Q: What does DD-r2SCANH give for rhombohedral BiFO in No. 166?
A: The theoretical VBM–CBM gap is 5.13 eV.
In the lab, BiFO (P4/nmm) shows a band gap of 3.4 eV.